{"compound": "RbTlS", "space_group": "R3m", "method": "RPA@r2SCAN", "formation energy [eV per atom]": -0.86}